{"formula": "3C-SiC", "case": "C interstitial, 3C polytype, charge +1, spin 1/2, about D2 symmetry, nucleus: C with 4 Si at 1.84 to 1.90 Å, 2.79 Å from the atom with the most spin, mean of 4 alike", "xc": "DFT-HSE06", "smallest-magnitude principal value of the ¹³C hyperfine tensor [MHz]": 16.9, "¹³C hyperfine tensor eigenvalue with the second-largest absolute value [MHz]": 16.9, "¹³C hyperfine principal value Azz (largest in magnitude) [MHz]": 27.3, "part of the ¹³C hyperfine constant a_iso due to core-electron spin polarization [MHz]": -3.13}